Simulation summary

At the PBEsol level, Sc4ZrZn5 [P4/mmm] shows a volume per atom of 17.9 A^3/atom.

According to SevenNet-l3i5 (machine-learned potential), SrPtAg4 [P-6m2] has a bulk modulus B_0 of 74 GPa.